Within HSE06@PBE, Li2PdO2 [#71] is found to have a calculated smallest direct gap of 3.691 eV.

Within PBEsol, the GeTi2O6(0 0 1) surface [#5] (11.9 Å slab) is found to have an ionization potential of 7.07 eV.

the PtPdSi2(0 1 0) surface [#26] (18.2 Å slab) was studied in LDA, where its work function equals 5.08 eV.

A 2D form of BiSbTe3 [#12] (2 layers thick) was studied in PBE+D3(BJ), where its ionization potential equals 4.81 eV.

Within GFN1-xTB (tight binding), N substituting for S (site 1 of 4) in TaMo3S8 [P-6m2] (3.12% N) (remark: doubtful: it relaxed to a cell whose proportions differ from the given one's by over 8%) is found to have a density of states within about 0.4 eV of the Fermi level of 0.173 states/eV per atom.

Within PBE, a sheet of Mo2SeS2Te is found to have an energy of mixing from Mo2S3Te and Mo2Se3Te as such sheets of -4.501 meV/atom.

the Ta2O5(0 1 0) surface [#65] (13.0 Å slab) was studied in PBEsol, where its mean distance to the nearest neighbour equals 1.929 Å, its distance between the film's outermost nuclei equals 11.01 Å and its shortest distance between two atoms equals 1.881 Å.

A neutral In vacancy (next to 1 N) in In4NP2As [R3m] (32-atom cell, from the pure elements) was studied in PBE (remark: doubtful), where its defect formation energy equals 3.75 eV.

the Al2NP(11-20) surface [#160] (6.9 Å slab) was studied in PBEsol, where its ionization potential equals 5.28 eV.

Within r2SCAN, the (10-10) surface of KAlMo2O8 [P-3m1] (9.7 Å film) is found to have a surface energy of 2.23 J/m².

A 2D form of ZrTe2 [#164] (4 layers thick) was studied in LDA, where its density of states within about 0.2 eV of the Fermi level equals 0.342 states/eV per atom.

the InAlO3(10-10) surface [#194] (8.5 Å slab) was studied in LDA, where its ionization potential equals 6.08 eV.

Within PBEsol, a neutral missing Ba atom (VBa) in Ba2NbTiO6 [#123] (30-atom supercell) is found to have a mean outward shift of the defect site's first shell of neighbours of 0.039 Å and a largest shift of a host atom of 0.164 Å.

A neutral missing K atom (VK) in K2PtF6 [#147] (27-atom supercell) was studied in PBEsol, where its mean outward shift of the defect site's first shell of neighbours equals 0.062 Å and its largest shift of a host atom equals 0.164 Å.

Within PET-OMAD-S (machine-learned potential), the HfFeSe(1 1 0) surface [#216] (6.1 Å slab) is found to have a surface energy of 1.34 J/m².

Within HSE06@PBE, the InGaP2(11-20) surface [#156] (6.0 Å slab) is found to have an electron affinity of 4.22 eV.

Within PET-OMat-S (machine-learned potential), Sc3AlInN5 [#44] is found to have a highest zone-centre vibration of the computed cell of 661.9 cm⁻¹ and an energy of mixing from Sc3In2N5 and Sc3Al2N5 in the Immm structure of 36.14 meV/atom.

As substituting for Si (site 2 of 2) in TaTi3Si4 [Pmmm] (25% As) was studied in PBEsol, where its density of states within about 0.4 eV of the Fermi level equals 0.564 states/eV per atom.

Within LDA, a film, in (100) orientation, of VO2 (approx. thickness 11 Å, S instead of the outermost O) (remark: doubtful) is found to have a largest spin moment on one atom of 0.688 μB.

Within r2SCAN, a neutral In-on-Ag antisite (site 2 of 4) in AuAg9In2 [P4/mmm] (24-atom cell) (remark: doubtful) is found to have a density of states within about 0.4 eV of the Fermi level of 0.277 states/eV per atom.

Within PBEsol+D3, Ba4SeS3 [#221] is found to have a transverse speed of sound in a polycrystal of 2.337 km/s and an elastic Debye temperature of 243.0 K.

Within PBE, Al-site Hg (HgAl) (next to 8 Rh) in IrRh4Al5 [#83] (substitution level 1/15) (remark: doubtful: it includes the strain energy of another functional's geometry) is found to have a substitution energy of 1.80 eV.

the HfTiCo2Sb2(11-20) surface [#160] (4.2 Å slab) was studied in PBEsol, where its ionization potential equals 4.10 eV.

A neutral missing In atom (VIn) (site 4 of 5) in In5PAs3Sb [#8] (30-atom cell, μi = μi(pure element)) was studied in PBE+D3 (remark: doubtful: it includes the strain energy of another functional's geometry), where its defect formation energy equals 2.50 eV.